Task: estimate the GGA-PBEsol result for Ta2FeBa3O9 (P-3m1, #164).
Answer: bulk modulus 156 GPa